Within transition-state theory on rev-vdW-DF2//r2SCAN+rVV10, the reaction [C4H12NSi]* + Ru(PhEt)(Et-chd) → [C4H12NSi]Ru(PhEt)* + Et-chd (Ru(PhEt)(Et-chd) = (1-ethyl-1,4-cyclohexadiene)(ethylbenzene)ruthenium) at a full inhibitor layer of bis(dimethylamino)dimethylsilane (bound by SiMe2(NMe2)2 + H* → SiC4H12N* + C2H7N; 0.7 per nm²) on SiOCH, modeled as methylated amorphous SiO2 with 2.8 Si-CH3 and 1.4 OH per nm² (in-plane cell area 1.45 nm², pressure of the gas 10 Pa) (remark: not checked against measurements; from a constrained structure, not a true saddle; one patch of a glass that a learned potential made; the slab may have a lower form; with estimated vibrations) is found to have a common logarithm of the forward reaction rate coefficient (per second, from the adsorbed state) at 250 °C of -14.9.
The reaction Mo(CO)6 → Mo(CO)5* + CO at a full inhibitor layer of pivalic acid (bound by tBuCOOH + NH2* → C5H9O2* + NH3; 3.4 per nm²), less one molecule per cell, on a-Si3N4 with an areal density of 4.3 per nm² for NH2 and 4.3 per nm² for NH (in-plane cell area 1.16 nm², pressure of the gas 10 Pa) was studied in transition-state theory on rev-vdW-DF2//r2SCAN+rVV10 (remark: not checked against measurements; its edge-sharing tetrahedra may be unusually reactive; one patch of a glass that a learned potential made; the slab has a lower form; with estimated vibrations), where its common logarithm of the forward reaction rate coefficient (per second, from the adsorbed state) at 250 °C equals -5.7.
Within transition-state theory on ωB97M-V//r2SCAN+rVV10, the reaction [C4H9S]* + HfCp(NMe2)3 → NMe2* + [C4H9S]Hf(C5H5)(NMe2)2 (HfCp(NMe2)3 = (cyclopentadienyl)tris(dimethylamido)hafnium) at a full inhibitor layer of butanethiol (bound by BuSH + OH* → C4H9S* + H2O; 3.3 per nm²), less one molecule per cell, on amorphous HfO2 with 6.7 OH per nm² (1.19 nm² cell, gas at 10 Pa) (remark: not checked against measurements; from a constrained structure, not a true saddle; one patch of a glass that a learned potential made; the constraint may raise the top; the products lie above the transition state; with estimated vibrations) is found to have a common logarithm of the forward reaction rate coefficient (per second, from the adsorbed state) at 250 °C of 0.5.